Simulation summary

## tetragonal LaAl2Sb [P4/mmm]
HSE06 hybrid DFT results
enthalpy of formation: -0.50 eV/atom

## trigonal ordered Ga1.5Al0.5AsBi [P3m1]
HSE06 hybrid DFT results
remark: doubtful: it includes the strain energy of another functional's geometry
enthalpy of formation: -0.21 eV/atom

## tetragonal Sc2HfCu [P4/mmm], uniaxial strain ε = +1% along [001]
r2SCAN meta-GGA results
lattice parameter a: 3.155 Å
c: 8.102 Å
crystal density: 6.835 g cm⁻³
mean nearest-neighbour (NN) spacing: 2.903 Å
minimum first-shell distance around Sc: 2.819 Å
longest Sc bond length in the first coordination shell: 3.448 Å

## cubic SrF2 [Fm-3m], +3% shear strain between [001] and [110]
DD-RSH-CAM results
calculated E_gap: 12.90 eV